Hf₅TaFe₄(110) slab [P4/mmm, no. 123], 6.6-Å-thick slab / DFT (PBEsol) / average nearest-neighbor distance 2.625 Å / film thickness measured between the outermost atomic centers 4.446 Å / separation of the closest pair of atoms 2.493 Å
Pd7InSb2As2 [C2/m], (001) surface, 15.1 Å film / r2SCAN meta-GGA / average nearest-neighbor distance 2.549 Å / film thickness measured between the outermost atomic centers 13.03 Å / separation of the closest pair of atoms 2.409 Å
kesterite Cu₂ZnSnS₄, point defect Re_Cu (site 2 of 2), on 1 of 8 sublattice sites / r2SCAN meta-GGA / lattice parameter a 5.511 Å / lattice parameter c 10.71 Å / average of the 4 shortest interatomic distances from the doping site 2.232 Å / ΔV_atom/V_atom 2.542 %
K3Cu3As2 [R-3m], neutral Cu-on-As antisite, 32-atom cell, from the pure elements / DFT-LDA (remark: doubtful: it includes the strain energy of another functional's geometry) / defect formation energy 3.1 eV
La2TaN3O [Immm], neutral Ta vacancy, 35-atom cell, from the pure elements / HSE06 hybrid DFT (remark: doubtful: it includes the strain energy of another functional's geometry) / defect formation energy 12.3 eV
TiNb(110) slab [Pm3̄m, no. 221], 18.2-Å-thick slab / DFT-LDA / vacuum work function 4.2 eV
AgCuSb [P4/nmm] / PET-OMat-S (machine-learned potential) / c44 15.42 GPa / Poisson's ratio (Hill) 0.378 / polycrystalline longitudinal sound velocity 3.623 km s⁻¹ / isotropic aggregate VS 1.603 km s⁻¹ / Debye temperature from elastic constants 201.6 K
Ru₂CuO₆ [P4₂/mnm, no. 136] / GAM / density of states N(E) averaged over approximately EF ± 0.4 eV 0.633 states/eV per atom
ordered Hf₀.₅Zr₃Ti₂.₅FeSe₂ [Cm, no. 8] / PET-OMat-S (machine-learned potential) / Voigt–Reuss–Hill shear modulus 58.33 GPa / polycrystalline Young's modulus (Hill) 150.3 GPa / highest zone-center phonon frequency of the computed cell 297.6 cm-1 / formation energy referenced to the P31m phases of Hf₃Zr₃FeSe₂ and Zr₃Ti₃FeSe₂ 10.13 meV/atom / Poisson's ratio (Hill) 0.288 / polycrystalline longitudinal sound velocity 5.228 km s⁻¹
SrSnS₂(010) slab [P2₁/m, no. 11], 8.3-Å-thick slab / HSE12s / electron affinity 3.0 eV
LiWF₆ [Fm3̄m, no. 225], point defect Cl_F, on 1 of 24 sublattice sites / r2SCAN meta-GGA / density of states N(E) averaged over approximately EF ± 0.4 eV 0.954 states/eV per atom
TiAl₂ [I4₁/amd, no. 141], point defect Bi_Ti, on 1 of 8 sublattice sites / r2SCAN-L (remark: doubtful: it includes the strain energy of another functional's geometry) / substitution energy E_sub 3.9 eV
Fr₂KAlCl₆(110) slab [Fm3̄m, no. 225], 15.0-Å-thick slab / GAM / theoretical energy band gap 4.0 eV
Rb₅AgO₂S [P4/mmm, no. 123] / MS0 / formation energy per atom -1.1 eV/atom
ordered BaGaAlSe₃.₅S₀.₅ [Cm, no. 8] / r2SCAN meta-GGA (remark: doubtful) / harmonic mean of the directional hole effective masses 0.684 m0
Sc₂C [P3̄m1, no. 164], point defect Ag_Sc, on 1 of 18 sublattice sites / PET-MAD-S 1.6 (machine-learned potential) / substitution energy E_sub 1.9 eV
Ni₇Al₃ [C2/m, no. 12] / HSE06 hybrid DFT / theoretical energy band gap 0.0 eV
Nb₆CP₂ [C2/m, no. 12], point defect Ta_Nb (14-fold site), on 1 of 18 sublattice sites / AM05 (remark: doubtful: it includes the strain energy of another functional's geometry) / substitution energy E_sub 0.0 eV
Y₃CoTe(110) slab [P2₁/m, no. 11], 3.5-Å-thick slab / DFT (PBEsol) / average nearest-neighbor distance 2.561 Å / film thickness measured between the outermost atomic centers 2.058 Å / separation of the closest pair of atoms 2.180 Å
LaPtAs(110) slab [I4₁md, no. 109], 7.4-Å-thick slab / r2SCAN meta-GGA / electron affinity 3.5 eV
TlHBr₂(100) slab [I4/mcm, no. 140], 3.7-Å-thick slab / HSE06 hybrid DFT / film thickness measured between the outermost atomic centers 1.912 Å / separation of the closest pair of atoms 1.703 Å
ThIrSi₃ [I4mm, no. 107], neutral point defect V_Th, 25-atom host supercell / TASK / density of states N(E) averaged over approximately EF ± 0.4 eV 0.288 states/eV per atom
Bi2Te3-type In₂Te₃ / r2SCAN+D3(BJ) / lattice parameter a 4.267 Å / lattice parameter c 29.34 Å [experiment: a = 4.27, c = 29.65 Å (tetradymite type, high-pressure phase)]
ordered BaZr₀.₅Ti₀.₅N₂ [P4mm, no. 99], point defect O_N (next to 1 Zr), on 1 of 16 sublattice sites / mBEEF (remark: doubtful) / total magnetic moment per cell 0.193 μB / maximum local spin moment 0.032 μB
ordered Cd₀.₅Hg₀.₂₅Zn₀.₂₅S [P4̄m2, no. 115] / r2SCAN meta-GGA / lattice parameter a 4.059 Å / lattice parameter c 11.66 Å
ordered Hg₀.₁₂₅Zn₀.₈₇₅Se [Pm, no. 6], neutral point defect V_Se (site 5 of 8), 32-atom host supercell / r2SCAN+D4 / theoretical width of the largest electronic gap close to EF 1.135 eV / theoretical HOMO-LUMO energy gap ΔEHL 1.135 eV
Nb₃Mo₅CN₇ [Pm, no. 6], neutral point defect C_N (site 3 of 7), 32-atom cell, chemical potentials of the pure elements / DFT (PBEsol) / defect formation energy 1.1 eV
SrHF(100) slab [P4/nmm, no. 129], 14.3-Å-thick slab / DFT (PBEsol) / E_vac − E_VBM 3.8 eV
Mn2Ge, (10-10) film, about 14 Å thick, with Ti for the outermost Mn / BEEF-vdW / vacuum work function 4.0 eV
CaHf₂Ir₂(100) slab [I4/mmm, no. 139], 4.4-Å-thick slab / EV93 (remark: doubtful) / density of states N(E) averaged over approximately EF ± 0.2 eV 0.952 states/eV per atom
MgCd₂Zn₃S₆(101̄0) slab [P31m, no. 157], 11.7-Å-thick slab / HSE06 hybrid DFT / average nearest-neighbor distance 2.356 Å / film thickness measured between the outermost atomic centers 10.33 Å / separation of the closest pair of atoms 2.257 Å
Zr₃PtPd₂Zn₃(101̄0) slab [P6̄2m, no. 189], 18.5-Å-thick slab / MGGAC / density of states N(E) averaged over approximately EF ± 0.2 eV 0.717 states/eV per atom